HSE06 gives C14H20CoCuN4O12 (P-1) a calculated E_gap of 2.45 eV. r2SCAN+U predicts that Mg30NiO32V (P4/mmm, No. 123) has a minimum Mg–O interatomic distance of 2.06 Å, a minimum Ni–O interatomic distance of 2.11 Å and a minimum V–O interatomic distance of 2.14 Å. r2SCAN+rVV10 predicts that Cl8Li2NpSr (P2/m, No. 10) has an enthalpy of formation of -2.30 eV/atom. r2SCAN predicts that the 119Sn Mössbauer effect in InIrSn3 (Pmma, No. 51) has a mean isomer shift δ with respect to CaSnO3 or SnO2 of 2.05 mm/s.